Formula	Symmetry	Theory	Result
KErS$_2$ (potassium erbium sulfide)	P6$_3$/mmc, hexagonal	DFT-PBEsol	max. atomic spin moment m$_s$ 2.788 μB
Sn$_6$Ge$_5$C	P3m1, trigonal	MS0	density of states N(E) averaged over approximately E$_F$ ± 0.4 eV 0.223 states/eV per atom